Computed values

Within LDA, ordered Sn1.5GeSi0.5N4 in #6 is found to have a theoretical widest gap near the Fermi level of 0.911 eV and a theoretical gap between filled and empty levels of 0.911 eV.